Simulation summary

According to r2SCAN, Ta2TiGeSi5 in C2 has an average nearest-neighbor distance at the 10-coordinate Ti site of 2.693 Å.